Simulation summary

diffusion Monte Carlo on cohesion (with LDA's fixed nodes) predicts that BaCa2P2 (space group P-3m1) has an atomisation energy per atom calculated with diffusion QMC of 3.81 eV atom⁻¹.